Simulation summary

rhombohedral Hf$_{3}$MoN$_{3}$ [R3m], external pressure of 6 GPa by DFT (r2SCAN) => calculated energy band gap 0.00 eV
monoclinic Ti$_{8}$MnWCo$_{2}$ [C2/m], strained +4.5% in shear between [100] and [010] by vdW-DF-cx => calculated energy band gap 0.00 eV
orthorhombic Na$_{2}$ZnBr$_{4}$ [Cmmm], under biaxial strain of -1% in the (001) plane by HSEsol => calculated energy band gap 4.38 eV
tetragonal TaTi [P4/nmm] by DFT (r2SCAN) => calculated energy band gap 0.00 eV
GaCoF6 [R-3], -1.5% uniaxial strain along [0001] by v2-sregTM (remark: doubtful: the run may have ended in a false, metastable or unconverged electronic or spin state) => calculated energy band gap 0.00 eV
orthorhombic Ni$_{5}$In$_{2}$ [Cccm], under biaxial strain of +1.5% in the (001) plane by r²SCAN+rVV10 => calculated energy band gap 0.00 eV
trigonal Zr$_{3}$S$_{5}$Te [P3m1] by HSE06+D3(BJ) => calculated energy band gap 0.00 eV
monoclinic Sn$_{4}$Hg$_{2}$S$_{3}$Te$_{3}$ [Pm], external pressure of 1 GPa by hybrid DFT (HSE06) => calculated energy band gap 0.83 eV